{"formula": "RhCl3* → RhCl2* + Cl* on a RhAl(110) slab (Al/Rh-terminated) with a preadsorbed Cl coverage of 5.9 nm⁻²", "case": "in-plane cell area 1.01 nm²", "xc": "rev-vdW-DF2", "remark": "this method missed its lab check on clean surfaces' barriers; an adsorbed state may be short-lived; the saddle has no imaginary mode on a rigid slab", "activation barrier from the adsorbed reactant [eV]": 0.06}
{"formula": "reaction AlH(EtCp)* → AlH* + (EtCp)* on Al-terminated Ni2Al3(10-11)", "xc": "RPBE//rev-vdW-DF2", "activation barrier from the adsorbed reactant [eV]": 0.67}
{"formula": "Mo(CH2CHCHCH2)3* → Mo(CH2CHCHCH2)2(CH2CHCHCH)* + H* on Mo(110) precovered with 9.1 NH/nm²", "case": "in-plane cell area 1.75 nm²", "xc": "rev-vdW-DF2", "remark": "this method missed its lab check on clean surfaces' barriers; an adsorbed state may be short-lived; the layer has a lower arrangement that the search missed; the barrier may be too low, as DFT didn't follow the whole path", "activation barrier from the adsorbed reactant [eV]": 0.99}
{"formula": "reaction Rh(MeCp)(chd)* → Rh(cyclo[C(CH2)CHCHCHCH])(chd)* + H* on Rh(211) precovered with 7.9 O per nm²", "case": "1.78 nm² cell, chd: 1,3-cyclohexadiene", "xc": "r2SCAN+rVV10//rev-vdW-DF2", "remark": "the same calculation in rev-vdW-DF2 missed its lab check on clean surfaces' barriers; the layer rearranges into a higher form than its reference, and a lower one may exist; an adsorbate's ring lies on the surface, and has nearly left its metal; the slab's lower magnetic state isn't used", "activation barrier from the adsorbed reactant [eV]": 0.49}
{"formula": "CNH2* dissociation into NH2* and C* on the Al/Ru-terminated RuAl(110) surface", "xc": "r2SCAN+rVV10//rev-vdW-DF2", "remark": "the same calculation in rev-vdW-DF2 missed its lab check; the slab's lower magnetic state isn't used", "activation barrier from the adsorbed reactant [eV]": 1.29}
{"formula": "loss of one H atom from adsorbed CH3C(O)2CHC(CH2)O to the Ir(100) surface, leaving CH3C(O)2CHC(CH)O* and H*", "xc": "RPBE//rev-vdW-DF2", "activation barrier from the adsorbed reactant [eV]": 0.65}
{"formula": "the reaction AlH(CH3)2* → Al(CH3)2* + H* on Al-terminated Al3Ta(110) precovered with 8.6 Cl per nm²", "case": "1.4 nm² cell", "xc": "r2SCAN+rVV10//rev-vdW-DF2", "remark": "the same calculation in rev-vdW-DF2 missed its lab check on clean surfaces' barriers; the surface itself rearranges; the layer rearranges into a lower form than its reference; the layer has a lower arrangement that the search missed; counts from the reactant's rearranged layer; may include a further rebuilding of the surface; the barrier may be too low, as DFT didn't follow the whole path", "activation barrier from the adsorbed reactant [eV]": 0.10}
{"formula": "dissociation of adsorbed CH3NH2 into adsorbed CH3 and NH2 on the Si-terminated Mo5Si3(110) surface", "xc": "RPBE//rev-vdW-DF2", "remark": "only an estimate, as no saddle converged", "activation barrier from the adsorbed reactant [eV]": 1.42, "energy of the transition state relative to the gas-phase reactant [eV]": 1.01}